ThCr2Si2-type Co2SrP2 [I4/mmm], (101) slab, 7.1-Å-thick slab | PBEsol | average DOS within approximately ±0.2 eV of the Fermi level: 0.535 states/eV per atom
YCuCoP2 [I-4m2] | MACE-MPA-0 (machine-learned potential) | average volume per atom: 14.5 Å³/atom
GaSe, neutral missing Ga atom in a sheet, 36-atom simulation cell | revPBE+D3(BJ) | WF: 5.36 eV
3R-NbS2, two-dimensional crystal, 3-layer | LDA | average DOS within approximately ±0.2 eV of the Fermi level: 0.919 states/eV per atom
GeSiN2O [Cc] | PBE | computed min. direct gap: 3.667 eV
InAg3, slab model of the (111) surface, ≈10 Å thick, Ag → Li substitution at the outermost Ag sites | PBE | WF: 3.63 eV
half-Heusler AgMgSb, Si at the Sb position, substitution level 1/8 | LDA | average DOS within approximately ±0.4 eV of the Fermi level: 0.155 states/eV per atom
MoNb2CN2 [P-6m2] | PBE | incompressibility: 310 GPa
SnCd2O4 [Pbam], (010) slab, 10.0-Å-thick slab | LDA | VBM depth below vacuum: 6.32 eV
δ′-NbN [P63/mmc], Bi substituting for Nb, 1 in 18 | PET-OMat-S (machine-learned potential) | ΔE_sub: 5.80 eV
AlHf [P-6m2], (11-20) slab, 6.1-Å-thick slab | PBE | mean NN distance: 2.844 Å | slab thickness d between the centres of the outermost atoms: 4.472 Å | shortest interatomic distance d_min: 2.800 Å
SnS2 [Fd-3m] | SevenNet-l3i5 (machine-learned potential) | average volume per atom: 24.4 Å³/atom
Cd2SSe [Pm], neutral missing Cd atom (site 2 of 8), 32-atom supercell, referenced to the pure elements | PBE | ΔEf: 3.90 eV
CrB-type ScSi | PBE | average DOS within approximately ±0.2 eV of the Fermi level: 0.519 states/eV per atom | mean magnitude of the group velocity on the Fermi surface: 4.301 10⁵ m/s
TlSbTe2 [R-3m], (11-20) slab, 4.5-Å-thick slab | PBE | mean NN distance: 2.953 Å | slab thickness d between the centres of the outermost atoms: 2.591 Å | shortest interatomic distance d_min: 2.814 Å
AgKCsSbCl6 [F-43m] | r2SCAN | hole effective mass (harmonic mean over directions): 0.401 m0 | maximum zone-centre phonon frequency ω_max of the modelled cell: 276.4 cm^-1
Hf3GeO8 [P-43m], Zr at the Hf position, doped with 16.7% zirconium | PBE | computed widest band gap in the vicinity of the Fermi level: 4.031 eV | computed energy of the lowest unoccupied state relative to the highest occupied state: 4.031 eV
PdTa2S6 [C2/m], two-dimensional crystal, 1L nanosheet | r2SCAN | WF: 5.57 eV
SnPbSTe [Pmmn], (100) slab, 6.5-Å-thick slab | r2SCAN | surface formation energy: 0.47 J/m²
GaInS2 [Pmn2_1], neutral missing S atom (next to 1 Ga and 2 In), 32-atom simulation cell | LDA | computed widest band gap in the vicinity of the Fermi level: 0.615 eV | computed energy of the lowest unoccupied state relative to the highest occupied state: 0.615 eV
Ru2ZrBa3O9 [P6_3/mmc], neutral missing O atom (next to 2 Ru), 30-atom simulation cell | PW91 | average DOS within approximately ±0.4 eV of the Fermi level: 0.463 states/eV per atom
CdMgSn2O4, two-dimensional crystal | r2SCAN | computed band gap: 2.12 eV
GeBi2Se4 [R3m] | HSE03 | computed band gap: 0.39 eV
BAlNP [R3m] | PBEsol | unit-cell edge length a: 3.159 Å | lattice parameter c: 15.89 Å | mass density: 3.003 g/cm3 | mean NN distance: 1.766 Å | shortest interatomic distance d_min: 1.590 Å